First-principles data

crystal; symmetry; system; functional; remark; result
Sc3As2Te; P63/mmc; Cl_{Te}, 1 in 8; r²SCAN+SOC; -; N(E) within ~0.4 eV of EF 0.320 states/eV per atom
Nb6CN5; P-6m2; O substituting for N (site 2 of 3), 1 in 20; DFT (r2SCAN); -; N(E) within ~0.4 eV of EF 0.228 states/eV per atom
Cu11Ga3; Pm; -; HSEsol; -; N(E) within ~0.4 eV of EF 0.232 states/eV per atom
Ca6LaTe8; I4/mmm; V_{Te}⁰ (5-fold site), 30-atom cell; DFT (r2SCAN); -; N(E) within ~0.4 eV of EF 0.002 states/eV per atom
Sc2IrO6; P42/mnm; F_{i}⁰, 36-atom cell; HSEsol; doubtful: the run may have ended in a false, metastable or unconverged electronic or spin state; N(E) within ~0.4 eV of EF 0.237 states/eV per atom
Mg2Pt5Cu; I4/mmm; V_{Mg}⁰, 32-atom cell; DFT-PBEsol; -; N(E) within ~0.4 eV of EF 0.679 states/eV per atom
Ba4SrSn3O12; Im-3m; V_{Sn}⁰, 40-atom cell; MS1; -; N(E) within ~0.4 eV of EF 0.899 states/eV per atom
Lu4Se3S; Pm-3m; -; hybrid DFT (HSE06); -; "N(E) within ~0.4 eV of EF 0.362 states/eV per atom; mixing energy relative to LuS and LuSe in the Fm-3m structure 20.25 meV atom⁻¹"
Y5Si3; P63/mcm; Na_{Si}, 16.7% Na; r²SCAN+D3(BJ)-ATM; -; N(E) within ~0.4 eV of EF 0.741 states/eV per atom
BaYCu2Ge2; P-3m1; neutral O interstitial, 24-atom cell; HLE17; -; N(E) within ~0.4 eV of EF 0.391 states/eV per atom
VNi12Sb3; P4/mmm; -; hybrid DFT (HSE06); -; N(E) within ~0.4 eV of EF 0.497 states/eV per atom
TiWRh3Co3; P-4m2; -; DFT (r2SCAN); -; N(E) within ~0.4 eV of EF 0.728 states/eV per atom